Calculated properties

Task: estimate the r²SCAN+rVV10 result for a surface Si atom (bonded to 3 N, and to N of the adsorbate; 0.2 Å below the adsorbate-free surface's top heavy atom; one of 2 alike) beside reacted SiMe2(NMe2)2 (split into C6H17N2Si (on N and Si) and H (on N)) on bare β-Si3N4(0001) (coverage 0.67 per nm²) (remark: the surface is metastable, as it has a lower form; other products may be lower).
Answer: smallest bonded Si–N distance 1.71 angstrom, longest Si–N bond length 1.79 angstrom and bond length between surface Si and adsorbate N 1.80 angstrom